Simulation summary

r2SCAN meta-GGA gives MnCoAl2 (space group Fm-3m, #225) (nonmagnetic calculation) a formation energy of -0.15 eV/atom.
r2SCAN meta-GGA predicts that GaMo3N5 (space group Cm) has a density of 7.42 g/cm³, an energy above competing phases of 257 meV/atom, a cohesive energy of 5.18 eV/atom and a states at Fermi level of 0.28 per eV per atom.
r2SCAN meta-GGA gives Mg2Al2O5 (space group P2/m, #10) a density of 3.59 g/cm³, an energy above competing phases of 31 meV/atom and a cohesive energy of 5.92 eV/atom.
r2SCAN meta-GGA predicts that Rb2FeAl3 (space group P-1, #2) has a formation energy of -0.07 eV/atom.
r2SCAN meta-GGA gives Ca6Sn2O7F2 (space group P-3, #147) a density of 3.34 g/cm³ and a cohesive energy of 5.21 eV/atom.
r2SCAN+rVV10 gives Pd2S (space group P21212) a volume of 16.6 Å³/atom.
r2SCAN+U gives Ba3MnAsF5 (space group P63mc) a magnetic moment of 0.00 μB/atom.
r2SCAN+rVV10 predicts that K2HgSnTe4 (space group I-42m, #121) has a volume of 33.8 Å³/atom.
r2SCAN meta-GGA predicts that ordered MnSn0.5Ge0.5 (space group Cmcm, #63) has a volume of 19.0 Å³/atom.
r2SCAN meta-GGA predicts that K3Na2SiP3 (space group P21/c, #14) has a formation energy of -0.51 eV/atom.
r2SCAN+rVV10 predicts that SrPb3YbSnTe6 (space group P3m1) has a formation energy of -0.91 eV/atom.
r2SCAN+U predicts that Ni2InAlO5 (space group P-1, #2) has a formation energy of -1.99 eV/atom.